First-principles data

Formula	Symmetry	System	Method	Average electron effective mass [mₑ]	experiment
zinc-blende GaAs	F-43m, #216	-3% biaxial strain in the (001) plane, other dimensions held	AM05	0.03	unstrained GaAs (zincblende, F-43m): electron mass = 0.068 m_e (300 K)